DFT results

## body-centered cubic tantalum(111) slab, 10.4 Å film
PBE results
work function: 3.87 eV
measured: work function 4 eV (single crystal, (111) face, linear temperature fit extrapolated to 0 K, thermionic emission)

## platinum dialuminide, (110) film, about 8 Å thick
PBEsol results
work function: 4.53 eV

## tetragonal LaCu2Si2(100) slab (I4/mmm), 8.2 Å film
r2SCAN+rVV10 results
work function: 3.96 eV

## orthorhombic ordered Ta0.5Nb0.5As0.5P0.5(100) slab (Imm2), 6.7 Å film
revPBE results
work function: 4.62 eV

## CeSn3, (111) film, about 8 Å thick
r2SCAN results
work function: 3.94 eV

## monoclinic Fe4Co(100) slab (C2/m), 6.9 Å film
r2SCAN results
remark: doubtful
work function: 4.55 eV

## α-bismuth(0001) slab, 11.6 Å film
LDA results
remark: doubtful
work function: 4.28 eV
measured: Bi (R-3m): work function 4.22 eV (relatively uncertain, photoemission)

## orthorhombic iron tetraboride(010) slab, 5.3 Å film
PBEsol results
work function: 5.89 eV

## GaCo, (110) film, about 12 Å thick, with Ti for the outermost Ga
revPBE results
work function: 4.08 eV

## HfSeTe (P3m1), sheet, 3 layers
LDA results
remark: doubtful
work function: 5.13 eV

## YGa2, (11-20) film, about 13 Å thick, with Li for the outermost Ga
r2SCAN results
work function: 3.68 eV

## vanadium dioxide(R), (100) surface plane, 4.6 Å film
PBE+U results
work function: 5.84 eV
measured: VO2 (P21/c): work function 4.81 eV